DFT results

formula, space group, case, functional, remark, result
Nb2Pt9Au, "P4/mmm, tetragonal", "V_Nb⁰, supercell size: 24 atoms", r²SCAN, -, average nearest-neighbor outward relaxation at the defect site -0.016 Å; maximum change in position of a host atom 0.125 Å
TaSn2Pt2Se10, "P-3m1, trigonal", "Sn_Pt⁰, supercell size: 45 atoms, reference: pure elements", r²SCAN+D3(BJ)-ATM, -, defect formation enthalpy ΔHf -0.11 eV
Ta4Mo, "I4/mmm, tetragonal", -, HSE, -, DOS near EF (about ±0.2 eV) 0.936 states/eV per atom
ScRu2P2, "I4/mmm, tetragonal", -, r²SCAN, -, length of lattice vector a 3.989 Å; c-axis lattice parameter 9.221 Å; density 6.994 g cm⁻³; ⟨dNN⟩ 2.434 Å; minimum distance between any two atoms 2.249 Å
K2PuCl6, "C2/m, monoclinic", "(001) surface plane, d_slab = 12.0 Å", HISS, -, computed electronic band gap 4.14 eV
SnGe4Se2Te3, "R3m, rhombohedral", "(11-20) surface plane, d_slab = 4.1 Å", HSE, -, specific surface energy 0.15 J/m^2
Pb3CdSeTe3, "Amm2, orthorhombic", "(010) surface plane, d_slab = 13.2 Å", HSE, doubtful: the cell's symmetry or starting geometry may have kept it from a lower structure, computed electronic band gap 0.58 eV
TaMn4Rh, "F-43m, cubic", "Ru_Rh, 1/4 substitution", r²SCAN, "doubtful: the average over energy may be far from the value at the Fermi level itself, and can even change the other way", DOS near EF (about ±0.4 eV) 1.105 states/eV per atom
hafnium germanate, "P4/nbm, tetragonal", "(100) surface plane, d_slab = 10.2 Å", r²SCAN, -, valence band maximum below the vacuum level 7.82 eV
gamma-SrRh2As2, -, "(101) surface plane, d_slab = 19.1 Å", OFR2, -, DOS near EF (about ±0.2 eV) 0.525 states/eV per atom
HfTi4Te10, P-3m1, "S substituting for Te (site 5 of 5), 1 in 30", PET-OMat-S (machine-learned potential), doubtful: it includes the strain energy of another functional's geometry, ΔE_sub -0.82 eV
PtCuAl4, "C2/m, monoclinic", "(001) surface plane, d_slab = 14.1 Å", PET-OMAD-S (machine-learned potential), -, specific surface energy 1.83 J/m^2
Sn2WMoS8, P3m1, "neutral Sn vacancy (site 1 of 2), 36-atom cell, from the pure elements", SevenNet-0+D3(BJ) (machine-learned potential), -, defect formation enthalpy ΔHf 3.76 eV
L12 VIr3, -, "In_V, 1/8 substitution", r²SCAN+SOC, -, ΔE_sub 1.85 eV
SrRuIrO6, "P312, trigonal", "O_i⁰, supercell size: 27 atoms", r²SCAN, doubtful, total spin moment per cell 3 μB; largest on-site spin moment 1.484 μB
zircon lutetium orthovanadate, -, "In_V, 1/6 substitution", GGA-PBEsol, doubtful: the cell isn't fully relaxed, ΔE_sub 9.42 eV
MgCd2Hg2Se5, "I-4m2, tetragonal", "(100) surface plane, d_slab = 4.3 Å", mTASK, -, valence band maximum below the vacuum level 5.61 eV
Sc2InN3, C2/c, "neutral Sc vacancy (site 1 of 2), 36-atom cell, from the pure elements", r²SCAN+D3(BJ), -, defect formation enthalpy ΔHf 10.19 eV
CaBi2RuO6, "R3, rhombohedral", "V_Bi⁰ (site 1 of 2), supercell size: 30 atoms", PBEsol+DMFT, -, largest long-lived d-shell local moment in the paramagnetic state 2.401 μB; largest instantaneous d-electron local moment 2.703 μB
strontium nickelate, "R-3m, rhombohedral", -, r²SCAN, -, DOS near EF (about ±0.4 eV) 0.852 states/eV per atom; spin polarization around the Fermi energy -44.33 %; largest on-site spin moment 0.814 μB
RbSb, P212121, "(001) surface, 19.1 Å film", r²SCAN, -, valence band maximum below the vacuum level 2.23 eV
Ba4PI5, "C2/m, monoclinic", -, PET-OMAD-S (machine-learned potential), -, lowest zone-center optical phonon frequency (negative if imaginary) 17.52 cm⁻¹
SrMg4, I4/m, -, HSE, doubtful: it includes the strain energy of another functional's geometry, E_f 0.00 eV atom⁻¹
SnNb2MoS8, "P3m1, trigonal", -, r²SCAN+D3(BJ), -, DOS near EF (about ±0.4 eV) 0.244 states/eV per atom; spin polarization around the Fermi energy -38.32 %; largest on-site spin moment 0.475 μB